According to GGA-PBEsol, tetragonal Ba2Ca6ZnAg3 (I4mm) has a formation energy of -0.16 eV per atom.
At the PET-OMat-S (machine-learned potential) level, tetragonal WPt2Ni (I4/mmm) shows a formation energy of -0.25 eV per atom.
According to GGA-PBEsol, Ni3PdSi8 (Pm-3m) has a formation energy of -0.40 eV per atom.
According to LAK, rhombohedral Ag3AuO2 (R-3m) has a formation energy of -0.37 eV per atom.
According to GGA-PBEsol, tetragonal CaRuAl2 (P4/mmm) has a formation energy of -0.42 eV per atom.
According to BLYP, rhombohedral ordered MoS1.75Te0.25 (R3m) has a formation energy of -0.57 eV per atom.
According to optB88-vdW, cubic Y4Cu3Ir (Im-3m) (remark: doubtful: it includes the strain energy of another functional's geometry) has a formation energy of -0.48 eV per atom.
According to GGA-PBEsol, orthorhombic CoCu5 (Cmmm) has a formation energy of 0.12 eV per atom.
According to GGA-PBEsol, orthorhombic PbCd2S3 (Imm2) has a formation energy of -0.51 eV per atom.
According to r2SCAN+D4, InSiS3 (P-31m) has a formation energy of -0.79 eV per atom.
According to MACE-MPA-0 (machine-learned potential), orthorhombic Sc2Mn2Al (Immm) has a formation energy of -0.20 eV per atom.
According to r2SCAN meta-GGA, monoclinic Ca4Zn2SbAsBi2 (Cm) has a formation energy of -0.92 eV per atom.
At the WC level, monoclinic Y2Se3 (C2/m) (remark: doubtful: it includes the strain energy of another functional's geometry) shows a formation energy of -1.90 eV per atom.
According to MACE-MPA-0 (machine-learned potential), orthorhombic SrMg3S4 (Cmmm) has a formation energy of -1.53 eV per atom.
At the mBEEF level, tetragonal HfZrNb2Ge2 (I4mm) shows a formation energy of -0.71 eV per atom.
According to optB88-vdW, NbCoNiAl (F-43m) (remark: doubtful: it includes the strain energy of another functional's geometry) has a formation energy of -0.42 eV per atom.